Computed values

Crystal, Symmetry, Case, Functional, Remark, Result, measured
PbHf2ZrO7, P21/m, -, r²SCAN, -, reciprocal of the direction-averaged inverse hole effective mass 2.183 m0, -
fergusonite YNbO4, #15, "+2.25% shear, axes [100] and [010]", LDA, -, reciprocal of the direction-averaged inverse hole effective mass 1.706 m0, -
rhombohedral Zn3S2Se, #160, -, PBEsol, -, reciprocal of the direction-averaged inverse hole effective mass 0.341 m0, -
triclinic C6Br4F8N2O6, #2, -, vdW-DF, doubtful, reciprocal of the direction-averaged inverse hole effective mass 4.375 m0, -
IBr3, P-1, at 4 GPa, rev-vdW-DF2, -, reciprocal of the direction-averaged inverse hole effective mass 1.407 m0, -
C12H4Cl4S4, P21/c, -, r²SCAN+D3(BJ), doubtful, reciprocal of the direction-averaged inverse hole effective mass 5.426 m0, -
monoclinic Al4PAsBiSb, #6, -, LDA, doubtful: the gap is so narrow that the bands may be inverted, reciprocal of the direction-averaged inverse hole effective mass 0.128 m0, -
moganite (SiO2), #15, +1.6% biaxial (010) strain at constant perpendicular cell length, r²SCAN, doubtful, reciprocal of the direction-averaged inverse hole effective mass 3.514 m0, -
triclinic C8H6BrN3O2, #2, +2.4% biaxial (001) strain at constant perpendicular cell length, rVV10, -, reciprocal of the direction-averaged inverse hole effective mass 2.425 m0; strain energy per atom 1.442 meV atom⁻¹; mean in-plane normal stress in the tension-positive convention 0.807 GPa, -
3C-SiC, F-43m, -, GFN1-xTB (tight binding), -, reciprocal of the direction-averaged inverse hole effective mass 0.725 m0, hole mass = 0.45 m_e (3C)
monoclinic ordered Mg0.25Zn0.75HfN2, #5, -, revTPSS, -, reciprocal of the direction-averaged inverse hole effective mass 1.760 m0, -
CaMgGe2P4, I-4, -, r²SCAN, -, reciprocal of the direction-averaged inverse hole effective mass 0.403 m0, -
cubic KTaO3, #221, (110) in-plane biaxial strain of +2%, HSE06, doubtful, reciprocal of the direction-averaged inverse hole effective mass 1.426 m0, -
rhombohedral AlInS3, #160, -, rev-vdW-DF2, -, reciprocal of the direction-averaged inverse hole effective mass 0.614 m0, -
tetragonal LiFeS2, #122, -, AK13, -, reciprocal of the direction-averaged inverse hole effective mass 1.570 m0; maximum local spin moment 3.619 Bohr magnetons, -
C20H17ClN2O4, P1, -, rVV10, doubtful, reciprocal of the direction-averaged inverse hole effective mass 3.886 m0, -